Simulation summary

Calculations on NbSSe [P-6m2, no. 187] with PBE+D3(BJ) yield a crystallographic density D_x of 5.669 g/cm³, a nearest-neighbor distance averaged over all atoms of 2.531 Å, a length of lattice vector a of 3.360 Å, a lattice parameter c of 12.22 Å and a ⟨d_NN⟩ (Nb site, 6-fold coordination) of 2.531 Å.
With PBE, we obtain for Ga7P2As5 [R3m] a crystallographic density D_x of 4.793 g/cm³, a nearest-neighbor distance averaged over all atoms of 2.441 Å, a length of lattice vector a of 4.015 Å, a lattice parameter c of 68.85 Å and a ⟨d_NN⟩ (Ga site, 4-fold coordination) of 2.459 Å.
With PBE, we obtain for AlGa2ScSe6 [Cm, no. 8] (under an applied pressure of 3 GPa) a crystallographic density D_x of 4.875 g/cm³, a nearest-neighbor distance averaged over all atoms of 2.426 Å and a Se-site bond distance averaged over the first neighbor shell of 2.575 Å.
Calculations on Y2GeSiO7 [Cm, no. 8] with PBE yield a crystallographic density D_x of 4.242 g/cm³, a nearest-neighbor distance averaged over all atoms of 1.795 Å, a length of lattice vector a of 6.985 Å, a unit-cell parameter b of 9.153 Å, a lattice parameter c of 4.894 Å and a cell angle beta (conventional cell) of 102.2 degrees.